Compound	System	Method	Remark	Result
clean α-Al2O3(0001) surface	surface Al atom (bonded to 6 O; 1.0 Å below the surface's top heavy atom; one of 7 alike)	r2SCAN ΔSCF on r2SCAN+rVV10 geometries	its calibration, in a metal, may not carry over	Al 2p3/2 binding energy (referenced to the vacuum level, calibrated to one measured line) 78.19 eV
non-crystalline InGaZnO4 formed by cooling at 3 kelvin per picosecond	Ga atom (bonded to 4 O; 3.99 Å from the defect) at an O vacancy (charge 0; the missing O was bonded to 1 Ga and 2 Zn; nearest metals Zn at 1.5 Å, Ga at 1.7 Å, Zn at 1.9 Å, Zn at 3.2 Å and Zn at 3.5 Å)	HSE06 on r2SCAN geometries	such values missed their lab check; a learned potential made the glass; the sign means little, as η is near 1	⁷¹Ga C_Q 17.9 MHz
dissociative electron attachment to gas-phase ZnCl2(PH3) yielding Cl⁻ and ZnCl(PH3)	-	CCSD(T)//ωB97X-D3(BJ)	not checked against measurements	thermochemical threshold at 0 K 1.08 eV
polar orthorhombic (Pca21) Hf0.5Zr0.5O2 with La on 6.25% of the cation sites, compensating vacancies on 1.56% of the O sites and uncompensated vacancies on 3.12% of the O sites	stress-free, one quasi-random Hf15Zr15La2O61 cell, single domain, axis 1 the long one and 3 along the polarization as counted from fluorite	r2SCAN+rVV10	not checked against measurements	C11 352 GPa; C22 355 GPa; C33 342 GPa; C23 118 GPa; C13 109 GPa; C12 140 GPa